Simulation summary

[LDA] PtNi₅Si₆ (space group Pmm2): ΔH_f = -0.54 eV/atom
[PBEsol] BaSrCr₄O₈ (space group P3̄1m): ΔH_f = -2.07 eV/atom
[PBEsol] Nb₅Zn (space group P4/mmm): ΔH_f = 0.08 eV/atom
[WC] NbNi₂ (space group I4/mmm): ΔH_f = -0.26 eV/atom